Calculations on the reaction Ru(CH3)Cp(CO)2* + H* → RuCp(CO)2* + CH4* on Ru(0001) precovered with 10.1 H per nm² (1.59 nm² cell) with harmonic transition-state theory on rev-vdW-DF2 (remark: this method missed its lab check on clean surfaces' barriers; the search may have missed a lower arrangement of the layer; may be too fast, as any rise to the separated fragments isn't counted) yield a common logarithm of the rate constant of the forward reaction in s⁻¹ per site, at 200 °C and unit coverages of 1.9, a common logarithm of the rate constant of the forward reaction in s⁻¹ per site, at 300 °C and unit coverages of 4.0 and a common logarithm of the rate constant of the forward reaction in s⁻¹ per site, at 400 °C and unit coverages of 5.6. With GGA-PBEsol, we obtain for Pca2₁ ZrO$_2$ with 3.12% La on cation sites and 1.56% H on anion sites (stress-free, one quasi-random Zr31LaO63H cell, uniform polarization reversal with oxygen crossing the cation planes, through Pbcm) (remark: the same calculation in r2SCAN+rVV10 missed its lab check; real films switch at far lower fields) an ideal coercive field from the steepest point of the switching energy profile, forward of 14.2 MV/cm and an intrinsic coercive field from the maximum slope of the switching path, backward of 14.3 MV/cm. Calculations on cyclo-C(CHCH$_3$)CHCHCHCH–Ni adsorbed on the Al termination of NiAl(100) with rev-vdW-DF2 yield an adsorbate net charge from Bader charge analysis of -2.97 e, a change in work function due to adsorption of one adsorbate per 1.0 nm² of -0.43 eV and an upper end of the adsorbate's harmonic vibrational spectrum of 3111 1/cm. Calculations on the reactant complex of the gas-phase protolysis Sc(N(CH3)2)3 + HCOOH → Sc(N(CH3)2)2(HCOO) + HN(CH3)2 (singlet) with ωB97X-D3(BJ) yield a r_H–N (bond formed during the reaction) of 3.64 Å and a H-N MBO (bond formed on reaction) of 0.00.